Calculated properties

With r2SCAN-D4//ωB97X-D3(BJ), we obtain for the dissociative attachment process e + InHI → I⁻ + InH in the gas phase (remark: not checked against measurements) a thermochemical threshold at 0 K of -1.16 eV. With ωB97M-V//ωB97X-D3(BJ), we obtain for the dipolar dissociation (DD) channel e⁻ + SiCl$_{3}$Br → Cl⁻ + [SiCl$_{2}$Br]⁺ + e⁻ (gas phase) (remark: not checked against measurements) a thermochemical threshold at 0 K of 8.77 eV.